Calculated properties

beta-silicon nitride, defect pair of N-site C and an O interstitial (C_N–O_i), charge 0, spin 1/2, on the N site with 3 Si at a mean 1.74 Å, about Cs symmetry, nucleus: N with 3 Si at 1.72 to 1.74 Å, 4.01 Å from the atom with the most spin, mean of 2 alike / HSE06 / ¹⁴N Fermi contact hyperfine constant: 1.11 MHz / axial part b of the ¹⁴N hyperfine interaction (A∥ = a_iso + 2b): 0.84 MHz / e²Qq/h (¹⁴N): -2.26 MHz / EFG asymmetry parameter η: 0.06 / Voronoi atomic spin population ρ: 0.013 electrons / spin-up minus spin-down s occupation in the atom's PAW sphere: 0.001 electrons
aluminum nitride, defect pair of Al-site B and an Al vacancy (BAl–VAl), charge -2, spin 1/2, about C1 symmetry, nucleus: N with 1 B at 1.68 Å and 3 Al at 1.92 to 1.94 Å, 2.5 Å from the atom with the most spin / DD-PBE0 on HSE06 geometries / ¹⁴N Fermi contact hyperfine constant: 16.6 MHz / axial part b of the ¹⁴N hyperfine interaction (A∥ = a_iso + 2b): 4.04 MHz / e²Qq/h (¹⁴N): 1.49 MHz / Voronoi atomic spin population ρ: 0.075 electrons
gallium nitride, defect pair of Ga-site Al and a N self-interstitial (Al_Ga–N_i), charge +1, spin 1, about Cs symmetry, nucleus: N with 1 N at 1.26 Å and 2 Ga at 1.96 Å, part of the defect and with the most spin / r2SCAN on HSE06 geometries (remark: in a test radical the isotropic part was over 25% off the all-electron value) / ¹⁴N Fermi contact hyperfine constant: 24.4 MHz / axial part b of the ¹⁴N hyperfine interaction (A∥ = a_iso + 2b): 13.0 MHz